First-principles data

- SiN:H (Si-rich, amorphous, H content 13 at.%, model Si52N56H16), reaction Si-Si + NH3 → Si-NH2 + H-Si of one molecule with one Si-Si bond, for cleavage of one 2.6 Å bond chosen for its low TS energy, with attack on Si bound to 2 N and 2 Si, the leaving-group Si joined to 1 N and 3 Si at 109°, 112° and 126° to the cleaved bond: PBE0-D3(BJ) on r2SCAN+rVV10 geometries (remark: not checked against measurements; the glass is a bond-switching model) energy of the molecular precursor state relative to the gas-phase molecule plus the empty glass -0.66 eV
- non-crystalline InGaZnO4, reaction In-O + NH3 → In-NH2 + H-O of one molecule with one In-O bond, one representative bond of length 2.19 Å between the attacked In (bound to 6 O) and the departing O (bound to 4 In, at 108°, 112° and 139° to the bond): r2SCAN+rVV10 (remark: not checked against measurements; a learned potential made the glass; the search is unsure in glasses with a metal) energy of the molecular precursor state relative to the gas-phase molecule plus the empty glass 1.10 eV